We ran r2SCAN+rVV10 on (001)-oriented polar orthorhombic Hf0.5Zr0.5O2 (space group Pca2_1) between short-circuited tantalum-terminated TaN(111) electrodes (8 cation planes thick, ordered alloy, rock-salt TaN strained to fit the film, abrupt single-domain model, polarization counted from cubic fluorite, with 1/2 O removed and 1/2 F added for each outermost cation at its top interface, polarized toward the top interface, planes counted from the interface that the polarization points away from) (remark: not checked against measurements; an electrode reconstructed) and found that its local density of states at the Fermi energy in cation plane 1 is 0.17 per eV per cation, its local density of states at the Fermi energy in cation plane 2 is 0.0070 per eV per cation, its local density of states at the Fermi energy in cation plane 3 is 0.00084 per eV per cation, its local density of states at the Fermi energy in cation plane 4 is 8.4e-05 per eV per cation, its local density of states at the Fermi energy in cation plane 5 is 5.3e-05 per eV per cation and its local density of states at the Fermi energy in cation plane 6 is 0.00053 per eV per cation.
We ran r2SCAN+rVV10 on a shorted capacitor of wurtzite Zn0.67Mg0.33O (0001) between N-ended WN(0001) electrodes (8 cation planes thick, ordered alloy with zigzag chains of the rarer cation, NiAs-type WN strained to fit the film, abrupt single-domain model, planes counted from the interface that the polarization points away from) (remark: not checked against measurements; an electrode reconstructed) and found that its local density of states at the Fermi energy in cation plane 1 is 0.26 per eV per cation, its local density of states at the Fermi energy in cation plane 2 is 0.35 per eV per cation, its local density of states at the Fermi energy in cation plane 3 is 0.093 per eV per cation, its local density of states at the Fermi energy in cation plane 4 is 0.028 per eV per cation, its local density of states at the Fermi energy in cation plane 5 is 0.0097 per eV per cation and its local density of states at the Fermi energy in cation plane 6 is 0.0060 per eV per cation.
When a shorted MIM capacitor with a wurtzite Zn0.67Mg0.33O(0001) dielectric and Mo(110) electrodes (8 cation planes thick, ordered alloy with zigzag chains of the rarer cation, bcc Mo strained to fit the film, single domain, planes counted from the interface that the polarization points away from) is calculated with r2SCAN+rVV10 (remark: not checked against measurements; the electrode is strained by up to 5.3%; an interface reacted), the local density of states at the Fermi energy in cation plane 1 is 0.039 per eV per cation, the local density of states at the Fermi energy in cation plane 2 is 0.0090 per eV per cation, the local density of states at the Fermi energy in cation plane 3 is 0.0079 per eV per cation, the local density of states at the Fermi energy in cation plane 4 is 0.0066 per eV per cation, the local density of states at the Fermi energy in cation plane 5 is 0.0046 per eV per cation and the local density of states at the Fermi energy in cation plane 6 is 0.0032 per eV per cation.
When tetragonal (P4mm) KNbO3(001) sandwiched between short-circuited Ir(001) electrodes (16 cation planes thick, ending in NbO2 below and KO above, fcc Ir strained to fit the film, abrupt single-domain model, polarized toward the top interface, reached by spontaneous reversal from the opposite polarity, planes counted from the interface that the polarization points away from) is calculated with r2SCAN+rVV10 (remark: not checked against measurements), the local density of states at the Fermi energy in cation plane 1 is 0.22 per eV per cation, the local density of states at the Fermi energy in cation plane 2 is 0.0033 per eV per cation, the local density of states at the Fermi energy in cation plane 3 is 0.0052 per eV per cation, the local density of states at the Fermi energy in cation plane 4 is 8.7e-05 per eV per cation, the local density of states at the Fermi energy in cation plane 5 is 0.00044 per eV per cation and the local density of states at the Fermi energy in cation plane 6 is 4.8e-06 per eV per cation.